Calculated properties

crystal	space group	system	functional	remark	highest zone-center phonon [cm⁻¹]
CaMnF<sub>6</sub>	C2/m	-	PET-OMat-S+D3(BJ) (machine-learned potential)	without LO-TO splitting	600
CaTlO6I	P312	-	MACE-MPA-0 (machine-learned potential)	without LO-TO splitting	621
C<sub>18</sub>H<sub>4</sub>F<sub>4</sub>N<sub>4</sub>Te<sub>4</sub>	P-1	-	rVV10	without LO-TO splitting	3122
IrRh<sub>2</sub>Fe<sub>3</sub>Pt<sub>2</sub>	Fmmm	-	MACE-MPA-0 (machine-learned potential)	without LO-TO splitting	225
C<sub>24</sub>H<sub>12</sub>B<sub>2</sub>N<sub>4</sub>S<sub>4</sub>	P-1	under 2 GPa pressure	HSE06+D3(BJ)	without LO-TO splitting	3260
ordered InAu<sub>2</sub>Sb<sub>0.5</sub>P<sub>0.5</sub>	I4/mmm	-	PET-OMat-S (machine-learned potential)	without LO-TO splitting	234
TaZr<sub>2</sub>C	Cmmm	-	r2SCAN meta-GGA	without LO-TO splitting	685
MnCo<sub>7</sub>	P-6m2	-	DFT (PBEsol)	doubtful; without LO-TO splitting	315
Mn<sub>7</sub>Fe<sub>2</sub>O<sub>6</sub>	C2/m	-	PET-OMat-S (machine-learned potential)	doubtful: it relaxed to a cell whose proportions differ from the given one's by over 8%; without LO-TO splitting	550
NaCl-type YAs	-	keeping the NpAs lattice	DFT-LDA	without LO-TO splitting	202
Fe<sub>6</sub>Cu<sub>3</sub>PdNi<sub>2</sub>	P4/mmm	-	SevenNet-0 (machine-learned potential)	without LO-TO splitting	320
Mn<sub>5</sub>Ge	R32	-	MACE-MPA-0 (machine-learned potential)	not the ground state; without LO-TO splitting	234
BeAg2SnS4	I-42m	-	PET-MAD-S 1.6 (machine-learned potential)	without LO-TO splitting	560
HfPdNiGa	F-43m	-	DFT (PBEsol)	without LO-TO splitting	168
Ti<sub>2</sub>MnF<sub>9</sub>	P-3m1	-	CHGNet 0.3.0 (machine-learned potential)	without LO-TO splitting	605
Nb<sub>4</sub>Ru<sub>2</sub>NiAl<sub>9</sub>	P4mm	-	PET-OMat-S (machine-learned potential)	without LO-TO splitting	370